Calculated properties

optB88-vdW//r2SCAN+rVV10 predicts that an inhibitor layer of 3-hexyne (bound by hexyne + H* → C6H11*) on amorphous SiO$_{2}$ surface bearing 4.1 OH groups per nm² (1.45 nm² periodic slab model) (remark: r2SCAN+rVV10 missed its lab check on layers' densities and losses; one patch of a glass that a learned potential made; the slab has a lower form; this layer may not form) has a maximum coverage before sites run out or added molecules gain over 0.7 eV less than the first of 3.4 molecules per nm².
transition-state theory with Eckart tunneling on r2SCAN-D4//ωB97X-D3(BJ) gives the gas-phase abstraction Pt(MeCp)(CH3)3 + H → Pt(MeCp)(CH2)(CH3)2 + H2 (remark: not checked against measurements) a log10 of the high-pressure-limit rate constant (cm³ molecule⁻¹ s⁻¹) at 100 °C of -11.4, a log10 of the high-pressure-limit rate constant (cm³ molecule⁻¹ s⁻¹) at 200 °C of -11.3, a log10 of the high-pressure-limit rate constant (cm³ molecule⁻¹ s⁻¹) at 300 °C of -11.2 and a log10 of the high-pressure-limit rate constant (cm³ molecule⁻¹ s⁻¹) at 400 °C of -11.1.
DLPNO-CCSD(T)/CBS//B3LYP-D4 plus ωB97M-V/SMD solvation predicts that the wet-etch reaction in which liquid water breaks the Si-Si bond of silicon modeled as a Si(OH)$_{3}$-SiH$_{2}$OH cluster (associative mechanism, in pure water, 3 extra water molecules treated explicitly) (remark: this method missed its lab check) has a ΔG(separated reactants → product complex) at 25 °C of -113.9 kJ mol⁻¹.
PBEsol (partly with r2SCAN force constants) + T-matrix and Boltzmann transport gives P replacing Hf in monoclinic hafnium(IV) oxide [#14] (q = +1, P relaxed off-site, no electron–phonon scattering, defect density 1e20 cm⁻³, T = 300 K, relaxation time approximation) (remark: the same calculation in r2SCAN missed its lab check on dopants that give free carriers; the defect's scattering is probably a little low; the host's anharmonic force constants fit less well than usual) a phonon frequency f_50 at 50% of the accumulated κ$_{ph}$ of 2.0 THz and a MFP below which phonons contribute 50% of the lattice thermal conductivity of 27 nm.
r2SCAN-D4//ωB97X-D3(BJ) gives the gas-phase dissociative ionization e⁻ + AlCl(NEt2) → AlCl⁺ + NEt2 + 2 e⁻ (remark: not checked against measurements) a thermochemical onset at 0 K of 10.95 eV.
r2SCAN on r2SCAN+rVV10 geometries predicts that a C atom (bonded to 2 H and 2 C; one of 2 alike) of gaseous bis(ethylcyclopentadienyl)ruthenium (Ru(EtCp)2) (isolated molecule) has a Q$_{Bader}$ of C (ground state) of 0.12 e and a Bader charge of C with the core hole (hole charge included) of -1.06 e.
r2SCAN on PBEsol geometries gives nickel atoms randomly occupying aluminum lattice sites in nickel monoaluminide (NiAl) [#221] (defect-to-lattice-site ratio 2.8:100, corresponding to 6% of the aluminum positions) an approximate percentage of the projected density of states at E$_{F}$ on Ni atoms of 93 % and an approximate percentage of the projected density of states at E$_{F}$ on Al atoms of 7 %.
CCSD(T)//ωB97X-D3(BJ) gives gas-phase dissociative attachment (e + SbH$_{2}$(SH) → SH⁻ + SbH$_{2}$) (remark: not checked against measurements) a thermochemical onset at 0 K of 0.22 eV.
HSE06 on r2SCAN geometries gives a Ga atom (bonded to 4 O; 2.73 Å from the defect) at interstitial H (charge -1; as H on metal; nearest metals Zn at 1.7 Å, In at 2.0 Å, Zn at 2.1 Å, Ga at 2.7 Å and Ga at 3.4 Å) in non-crystalline InGaZnO$_{4}$ formed by cooling at 270 kelvin per picosecond (remark: such values missed their lab check; a learned potential made the glass; usually not the lowest form at this charge) a ⁷¹Ga NMR quadrupolar coupling parameter C_Q of -21.4 MHz.
optB88-vdW//rev-vdW-DF2 predicts that scission of surface-bound COOH into surface-bound CO and OH on Mo(321) (remark: the same calculation in rev-vdW-DF2 missed its lab check) has an activation energy (E$_{a}$) relative to the adsorbed reactant state of 0.47 eV.
DFT-r2SCAN predicts that an In atom (neighbours O at 2.12, 2.14, 2.18, 2.19, 2.20 and 2.28 Å; nearest metal In at 3.13 Å; 2.72 Å from the defect) at interstitial H (charge 0; as H on metal; nearest metals Zn at 1.7 Å, In at 2.7 Å, In at 2.7 Å, In at 2.8 Å and In at 3.0 Å) in amorphous In-Ga-Zn oxide (In:Ga:Zn = 4:1:1) (remark: a learned potential made the glass; this form is never the stable one in HSE06) has a s-orbital spin population in the atom's PAW sphere of -0.003 electrons, a p component of the local spin magnetization in the PAW sphere of -0.003 electrons and a d component of the site-projected spin magnetisation (PAW sphere) of -0.001 electrons.
r2SCAN+rVV10//rev-vdW-DF2 predicts that the C(CH$_{3}$)N(CH$_{3}$)SiN(CH$_{3}$) ring adsorbed on Co(0001) (remark: the same calculation in rev-vdW-DF2 missed its lab check) has a formation energy relative to CH$_{4}$(g), NH$_{3}$(g), SiH$_{4}$(g) and H$_{2}$(g) of 3.34 eV.
DFT-HSE06 predicts that a substitutional B atom complexed with a substitutional Ga atom in diamond cubic elemental silicon (most stable configuration of each charge state) (remark: the spin is unsure) has a lowest principal value of the force dipole tensor at defect charge q = 0 (positive when it dilates the crystal) of -6.8 eV, a middle principal value of the elastic dipole tensor P$_{ij}$ at q = 0 (positive = expands the crystal) of -2.6 eV and a highest principal component of the elastic dipole tensor, P$_{max}$ (charge state 0, positive for expansion of the host) of -2.6 eV.
rev-vdW-DF2 gives *Al(C2H5)3 + *RhCl3 → *Al(C2H5)3Cl + *RhCl2 on the mixed Al/Rh-terminated RhAl(110) surface (remark: this method puts whole depositions too far uphill) a ΔE$_{rxn}$ (species adsorbed separately) of -0.31 eV.
dielectric-dependent range-separated hybrid r2SCAN gives freestanding monolayer 2H-WSe$_{2}$ under 2% biaxial tension with one W vacancy (remark: such values missed their lab check) a (+/0) thermodynamic transition level above the valence band edge of 0.34 eV, a (+/0) thermodynamic transition level below the conduction band edge of 1.95 eV, a charge-state transition energy E(+1/0) on the absolute vacuum scale of -5.51 eV, a (0/-) thermodynamic transition level above the valence band edge of 1.33 eV, a (0/-) thermodynamic transition level below the conduction band edge of 0.96 eV and a charge-state transition energy E(0/-1) on the absolute vacuum scale of -4.52 eV.
r2SCAN+rVV10//rev-vdW-DF2 predicts that the reaction TiCpCl3(g) + 12 Al(CH3)2Cl(g) + 5 H2(g) → Al3Ti(s) + 6 Al(CH3)Cl2(g) + 3 AlCl(g) + 23 CH3(g) (remark: this method missed its lab check, putting depositions too far uphill) has a reaction energy from total electronic energies of 40.94 eV, a Gibbs reaction energy at 200 °C, all gases at 1 bar each of 29.98 eV, a Gibbs reaction energy at 300 °C, all gases at 1 bar each of 27.99 eV and a Gibbs reaction energy at 400 °C, all gases at 1 bar each of 26.03 eV.
DFT-HSE06 predicts that an O vacancy (charge +1; the missing O was bonded to 3 Ga; nearest metals Ga at 1.7 Å, Ga at 2.7 Å, Ga at 2.7 Å, Ga at 3.2 Å and Ga at 3.3 Å) in In-Ga-O in the amorphous phase (In:Ga at. ratio 1:5) (remark: not checked against measurements; a learned potential made the glass) has an E$_{q}$ − ½(E_(q−1) + E_(q+1)) (> 0: charge state q never stable) of 1.26 eV.
DFT-HSE06 gives Cu on Ga's site in wurtzite GaN [P63mc] (charge 0, spin 1, about Cs symmetry, nucleus: Ga with 4 N at 1.94 to 1.96 Å, 3.18 Å from the atom with the most spin) (remark: the isotropic part lacks core polarization) a ⁶⁹Ga principal hyperfine coupling constant (smallest in magnitude) of -16.6 MHz, a ⁶⁹Ga principal hyperfine coupling constant (second largest in magnitude) of -20.6 MHz and a principal value of A(⁶⁹Ga) with the greatest magnitude of -21.6 MHz.
BEEF-vdW on rescaled rev-vdW-DF2 geometries predicts that a single Mg-for-Si substitution in the terminating Si plane of NbSi$_{2}$(10-12) (remark: the same calculation in rev-vdW-DF2 missed its lab check on pure metals) has a Mg-for-Si substitution energy vs. solid magnesium and silicon of 1.01 eV and an energy change on moving the impurity to this site from an equivalent site 4.1 Å below the surface of -0.64 eV.
DFT (LDA) predicts that wurtzite AlN with Sc on 50% of the cation sites, with the dopants filling adjacent basal planes in turn (stress-free, Al24Sc24N48 cell, single domain) has a stiffness coefficient C11 of 282 GPa, a stiffness coefficient C12 of 127 GPa, a stiffness coefficient C13 of 142 GPa, a stiffness coefficient C33 of 204 GPa and a stiffness coefficient C44 of 69 GPa.
DFT-r2SCAN predicts that a Zn atom (bonded to 4 O; 3.76 Å from the defect) at an O vacancy holding one H (charge +1; as H on metal; the missing O was bonded to 1 Ga and 3 Zn; nearest metals Ga at 1.7 Å, Zn at 1.9 Å, Zn at 2.5 Å, Zn at 2.6 Å and Zn at 3.2 Å) in amorphous In-Ga-Zn-O (In:Ga:Zn = 1:1:4) (remark: such values missed their lab check; a learned potential made the glass; includes a lasting rearrangement of the glass) has a ⁶⁷Zn C_Q of 26.3 MHz and an electric field gradient asymmetry parameter of 0.18.
RPBE//rev-vdW-DF2 gives CH$_{3}$NC(CH$_{3}$)O(a) → CH$_{3}$C(O)NCH$_{2}$(a) + H(a) on the Ru(10-15) facet (remark: not checked against measurements) a ΔE$_{rxn}$ (species adsorbed separately) of 0.10 eV.
ωB97M-V//ωB97X-D3(BJ) predicts that the gas-phase dissociation SnCl4(NCMe)⁺ → SnCl4⁺ + MeCN (NCMe: acetonitrile) (remark: not checked against measurements) has a D(0 K) of 1.78 eV.
transition-state theory on r2SCAN+rVV10 gives the reaction Si-N + NH3 → Si-NH2 + H-N of one molecule with one Si-N bond in amorphous SiOCN with 11% H (modelled as Si40O40N18C10H14) (at one 1.77 Å bond picked as typical, with the attacked Si bonded to 1 O, 2 N and 1 C, and the leaving N to 3 Si at angles of 107° and 122° to the bond) (remark: not checked against measurements; the glass is a bond-switching model; other bonds change too; may be several orders of magnitude too high; includes the molecule's move from another atom, where it may react more easily; leaves out any barrier to the bond's final parting; no tunnelling or back reaction) a log₁₀ k (k in s⁻¹, from the reactant complex, 25 °C) of -18.4.